First-principles data

[DFT-PBEsol] 2-atom Sn cluster on bare Ti-terminated TiN(111), lowest-energy flat-lying configuration (remark: the program warned about an electronic state; the slab's magnetism may be an artefact): minimum Sn–Sn distance within the cluster = 2.94 angstrom, shortest distance to a surface Ti atom = 2.75 angstrom, sum of the Bader charges of the cluster atoms = -1.15 e, μ_spin(cluster), Hirshfeld = 0.0 μB, cluster–support adhesion energy, E_adh (gas-phase cluster fixed in the adsorbed geometry as reference, positive for binding) = 6.84 eV
[r2SCAN+rVV10] Sn_4 supported on hydroxylated α-Al2O3 (0001) with 15.3 bridging OH/nm², most stable three-dimensional or standing geometry (remark: may include a change of the surface itself): minimum Sn–Sn distance within the cluster = 2.77 angstrom, shortest distance to a surface O atom = 2.34 angstrom, sum of the Bader charges of the cluster atoms = 0.10 e, μ_spin(cluster), Hirshfeld = 0.0 μB, cluster–support adhesion energy, E_adh (gas-phase cluster fixed in the adsorbed geometry as reference, positive for binding) = 1.59 eV
[r2SCAN+rVV10] a 2-atom Sn cluster on α-cristobalite SiO2(101) with 4.9 single silanols per nm², lowest flat-lying form: minimum Sn–Sn distance within the cluster = 2.79 angstrom, shortest distance to a surface O atom = 2.51 angstrom, sum of the Bader charges of the cluster atoms = 0.13 e, μ_spin(cluster), Hirshfeld = 1.8 μB, cluster–support adhesion energy, E_adh (gas-phase cluster fixed in the adsorbed geometry as reference, positive for binding) = 0.62 eV